Ag5As in Cm; r2SCAN; unscreened Drude ħω_p 5.79 eV; unscreened plasma energy (minimum over polarisation directions) 4.79 eV; localised surface plasmon Q factor (−ε1/ε2) for 633 nm light 0.64; solar absorptance of an opaque sample 29 %; visible light transmittance of a 10 nm film 24 %; width of the photon-energy range with hyperbolic dispersion 0.00 eV
GaPd5 in Cmmm; r2SCAN; unscreened Drude ħω_p 4.91 eV; unscreened plasma energy (minimum over polarisation directions) 4.13 eV; localised surface plasmon Q factor (−ε1/ε2) for 633 nm light 0.66; solar absorptance of an opaque sample 31 %; visible light transmittance of a 10 nm film 26 %; width of the photon-energy range with hyperbolic dispersion 0.00 eV
PtIr2Hf in P4/mmm; r2SCAN; unscreened Drude ħω_p 5.47 eV; unscreened plasma energy (minimum over polarisation directions) 5.10 eV; lowest plasmon energy ħω_pl 14.00 eV; solar absorptance of an opaque sample 45 %; visible light transmittance of a 10 nm film 26 %; width of the photon-energy range with hyperbolic dispersion 0.00 eV
InTi2S in R3m; r2SCAN; unscreened Drude ħω_p 3.20 eV; unscreened plasma energy (minimum over polarisation directions) 1.97 eV; lowest plasmon energy ħω_pl 18.17 eV; solar absorptance of an opaque sample 46 %; visible light transmittance of a 10 nm film 21 %; width of the photon-energy range with hyperbolic dispersion 0.00 eV
Pd7MgAs2 in I4/mmm; r2SCAN; unscreened Drude ħω_p 4.20 eV; unscreened plasma energy (minimum over polarisation directions) 4.07 eV; localised surface plasmon Q factor (−ε1/ε2) for 633 nm light 0.37; solar absorptance of an opaque sample 39 %; visible light transmittance of a 10 nm film 27 %; width of the photon-energy range with hyperbolic dispersion 0.00 eV
Y3Ir2Sn3 in Cmcm; r2SCAN; unscreened Drude ħω_p 2.98 eV; unscreened plasma energy (minimum over polarisation directions) 2.32 eV; lowest plasmon energy ħω_pl 15.01 eV; solar absorptance of an opaque sample 50 %; visible light transmittance of a 10 nm film 32 %; width of the photon-energy range with hyperbolic dispersion 0.00 eV
Ga4CuIr in I41/amd; r2SCAN; unscreened Drude ħω_p 6.22 eV; unscreened plasma energy (minimum over polarisation directions) 5.83 eV; lowest plasmon energy ħω_pl 15.03 eV; localised surface plasmon Q factor (−ε1/ε2) for 633 nm light 1.3; solar absorptance of an opaque sample 27 %; visible light transmittance of a 10 nm film 37 %
La4C2Se in R-3m; r2SCAN+rVV10; unscreened Drude ħω_p 2.61 eV; unscreened plasma energy (minimum over polarisation directions) 1.56 eV; lowest plasmon energy ħω_pl 10.87 eV; solar absorptance of an opaque sample 61 %; visible light transmittance of a 10 nm film 34 %; width of the photon-energy range with hyperbolic dispersion 0.00 eV
Sc4SbSe2S in P2/m; r2SCAN; unscreened Drude ħω_p 3.56 eV; unscreened plasma energy (minimum over polarisation directions) 3.00 eV; lowest plasmon energy ħω_pl 17.72 eV; solar absorptance of an opaque sample 53 %; visible light transmittance of a 10 nm film 54 %; width of the photon-energy range with hyperbolic dispersion 0.21 eV
Ni5Sc6Ge in Cmmm; r2SCAN; unscreened Drude ħω_p 4.34 eV; unscreened plasma energy (minimum over polarisation directions) 4.15 eV; lowest plasmon energy ħω_pl 13.79 eV; solar absorptance of an opaque sample 44 %; visible light transmittance of a 10 nm film 42 %; width of the photon-energy range with hyperbolic dispersion 0.00 eV
Pd9Te4 in P21/c; r2SCAN; unscreened Drude ħω_p 1.57 eV; unscreened plasma energy (minimum over polarisation directions) 1.40 eV; lowest plasmon energy ħω_pl 16.20 eV; localised surface plasmon Q factor (−ε1/ε2) for 633 nm light 0.34; solar absorptance of an opaque sample 40 %; visible light transmittance of a 10 nm film 31 %
AuCo2Ti in P4/mmm; r2SCAN; unscreened Drude ħω_p 3.47 eV; unscreened plasma energy (minimum over polarisation directions) 3.23 eV; lowest plasmon energy ħω_pl 12.35 eV; solar absorptance of an opaque sample 37 %; visible light transmittance of a 10 nm film 9 %; width of the photon-energy range with hyperbolic dispersion 0.00 eV
Rh3P2 in P-4m2; r2SCAN; unscreened Drude ħω_p 3.69 eV; unscreened plasma energy (minimum over polarisation directions) 3.47 eV; solar absorptance of an opaque sample 49 %; visible light transmittance of a 10 nm film 20 %; mean interband ε″ (800–2500 nm) 26
cubic Pb2Sb2O7; r2SCAN; unscreened Drude ħω_p 1.68 eV; lowest plasmon energy ħω_pl 13.67 eV; onset of interband transitions 0.58 eV; solar absorptance of an opaque sample 85 %; visible light transmittance of a 10 nm film 87 %; mean interband ε″ (800–2500 nm) 1.0
Sn2PdLa2 in C2/m; r2SCAN; unscreened Drude ħω_p 1.75 eV; unscreened plasma energy (minimum over polarisation directions) 1.57 eV; lowest plasmon energy ħω_pl 12.41 eV; solar absorptance of an opaque sample 52 %; visible light transmittance of a 10 nm film 30 %; width of the photon-energy range with hyperbolic dispersion 0.00 eV
Al2RhCr in Fm-3m; r2SCAN; unscreened Drude ħω_p 4.00 eV; lowest plasmon energy ħω_pl 19.03 eV; solar absorptance of an opaque sample 54 %; visible light transmittance of a 10 nm film 33 %; mean interband ε″ (800–2500 nm) 16
Sr2Sn3 in P4/mbm; r2SCAN; unscreened Drude ħω_p 3.76 eV; unscreened plasma energy (minimum over polarisation directions) 3.02 eV; lowest plasmon energy ħω_pl 11.35 eV; localised surface plasmon Q factor (−ε1/ε2) for 633 nm light 0.31; solar absorptance of an opaque sample 45 %; visible light transmittance of a 10 nm film 31 %
PtMg3La in P21/m; r2SCAN; unscreened Drude ħω_p 3.51 eV; unscreened plasma energy (minimum over polarisation directions) 2.89 eV; lowest plasmon energy ħω_pl 9.91 eV; localised surface plasmon Q factor (−ε1/ε2) for 633 nm light 0.64; solar absorptance of an opaque sample 34 %; visible light transmittance of a 10 nm film 28 %
Ta2V3Mo in R-3m; r2SCAN; unscreened Drude ħω_p 3.36 eV; unscreened plasma energy (minimum over polarisation directions) 3.11 eV; lowest plasmon energy ħω_pl 21.22 eV; solar absorptance of an opaque sample 39 %; visible light transmittance of a 10 nm film 11 %; width of the photon-energy range with hyperbolic dispersion 0.00 eV
Ti2Zr3 in C2/c; r2SCAN; unscreened Drude ħω_p 2.49 eV; unscreened plasma energy (minimum over polarisation directions) 2.35 eV; lowest plasmon energy ħω_pl 9.49 eV; localised surface plasmon Q factor (−ε1/ε2) for 633 nm light 0.10; solar absorptance of an opaque sample 37 %; visible light transmittance of a 10 nm film 17 %
Au3Ni4YO12 in Im-3; r2SCAN+U; unscreened Drude ħω_p 2.52 eV; solar absorptance of an opaque sample 69 %; visible light transmittance of a 10 nm film 73 %; mean interband ε″ (800–2500 nm) 10
Pd2SnGe in Pmc21; r2SCAN; unscreened Drude ħω_p 4.97 eV; unscreened plasma energy (minimum over polarisation directions) 4.08 eV; lowest plasmon energy ħω_pl 15.74 eV; localised surface plasmon Q factor (−ε1/ε2) for 633 nm light 0.05; solar absorptance of an opaque sample 39 %; visible light transmittance of a 10 nm film 19 %
WSc2BiO8 in Cmmm; r2SCAN; unscreened Drude ħω_p 2.79 eV; unscreened plasma energy (minimum over polarisation directions) 0.15 eV; lowest plasmon energy ħω_pl 1.35 eV; onset of interband transitions 2.00 eV; spectral width of the transmission window above the plasmon 0.65 eV; solar absorptance of an opaque sample 73 %
Ni5Hf3 in Cmcm; r2SCAN; unscreened Drude ħω_p 2.49 eV; unscreened plasma energy (minimum over polarisation directions) 2.24 eV; lowest plasmon energy ħω_pl 15.78 eV; localised surface plasmon Q factor (−ε1/ε2) for 633 nm light 0.17; solar absorptance of an opaque sample 38 %; visible light transmittance of a 10 nm film 20 %